We ran HSE06 ΔSCF on r²SCAN+rVV10 geometries on a C atom (in C6H16NSi; bonded to 3 H and C; one of 4 alike) of reacted SiH3(NiPr2) (split into C6H16NSi (on O) and H (on Si)) on surface of dried amorphous SiO2, with exposed Si atoms under strain and 1.4 free OH per square nanometre (0.69 nm⁻² coverage) (remark: not checked against measurements; one small patch, and a learned potential made the glass; the surface is metastable, as it has a lower form; other products may be lower) and found that its BE(C 1s) − BE(C 1s, C bonded to 3 H and C in SiH3(NiPr2) gas) is -0.15 eV.